DFT results

PBE+D3(BJ) gives WMo₂S₆ in Cm a calculated bandgap of 0.84 eV.